Simulation summary

| Crystal | Symmetry | Method | Result |
|---|---|---|---|
| C6H5NO7PbS | P-1 | r²SCAN+rVV10 | elastic constant (C24) 3.4 GPa; elastic constant (C25) -0.9 GPa; elastic constant (C26) 1.8 GPa; elastic constant (C34) 3.8 GPa; elastic constant (C35) 9.4 GPa; elastic constant (C36) -0.9 GPa |
| Fe5SnP6O24 | R3 | r²SCAN+U | elastic constant (C11) 244 GPa; elastic constant (C12) 130 GPa; elastic constant (C13) 97.7 GPa; elastic constant (C33) 202 GPa; elastic constant (C44) 33.7 GPa; elastic constant (C14) 1.0 GPa |
| GaY6S5 | C2/m | DFT-r2SCAN | elastic constant (C46) 23.9 GPa |
| La3GeSi | Pmmn | DFT-r2SCAN | elastic constant (C44) 24.1 GPa; elastic constant (C55) 54.8 GPa; elastic constant (C66) 36.0 GPa |
| Pt6HfSc | P4/mmm | DFT-r2SCAN | elastic constant (C11) 338 GPa; elastic constant (C12) 180 GPa; elastic constant (C13) 184 GPa; elastic constant (C33) 336 GPa; elastic constant (C44) 131 GPa; elastic constant (C66) 130 GPa |
| Pd2Y3Ge4 | C2/m | DFT-r2SCAN | elastic constant (C44) 46.4 GPa; elastic constant (C55) 50.8 GPa; elastic constant (C66) 74.4 GPa; elastic constant (C15) -4.6 GPa; elastic constant (C25) 2.3 GPa; elastic constant (C35) -19.4 GPa |
| RhInF6 | R-3 | DFT-r2SCAN | elastic constant (C15) -2.5 GPa |
| TaHfCa2P4 | P2/m | DFT-r2SCAN | elastic constant (C46) 26.7 GPa |
| CaMgAuAl | Cmc21 | DFT-r2SCAN | elastic constant (C11) 109 GPa; elastic constant (C12) 41.7 GPa; elastic constant (C13) 51.4 GPa; elastic constant (C22) 81.9 GPa; elastic constant (C23) 30.8 GPa; elastic constant (C33) 90.8 GPa |
| HfPd5Pt6 | P2/m | DFT-r2SCAN | elastic constant (C46) -22.0 GPa |
| C2H14Mn2N2O10P2 | P1 | r²SCAN+U+rVV10 | elastic constant (C11) 88.1 GPa; elastic constant (C12) 42.8 GPa; elastic constant (C13) 41.0 GPa; elastic constant (C22) 101 GPa; elastic constant (C23) 42.9 GPa; elastic constant (C33) 86.2 GPa |
| YSnBi | Cmcm | r²SCAN+rVV10 | elastic constant (C11) 110 GPa; elastic constant (C12) 37.1 GPa; elastic constant (C13) 61.5 GPa; elastic constant (C22) 81.8 GPa; elastic constant (C23) 37.9 GPa; elastic constant (C33) 115 GPa |
| Y4PTeSe2 | P2/m | r²SCAN+rVV10 | elastic constant (C11) 137 GPa; elastic constant (C12) 42.2 GPa; elastic constant (C13) 55.5 GPa; elastic constant (C22) 143 GPa; elastic constant (C23) 57.5 GPa; elastic constant (C33) 125 GPa |
| AlAg2La2 | C2/m | DFT-r2SCAN | elastic constant (C11) 74.8 GPa; elastic constant (C12) 48.0 GPa; elastic constant (C13) 43.5 GPa; elastic constant (C22) 87.6 GPa; elastic constant (C23) 37.8 GPa; elastic constant (C33) 69.2 GPa |
| C5H6OS2 | P2_1/c | r²SCAN+rVV10 | elastic constant (C11) 20.3 GPa; elastic constant (C12) 2.6 GPa; elastic constant (C13) 8.4 GPa; elastic constant (C22) 29.3 GPa; elastic constant (C23) 7.2 GPa; elastic constant (C33) 25.7 GPa |
| MoZrO5 | C2/c | DFT-r2SCAN | elastic constant (C46) 0.1 GPa |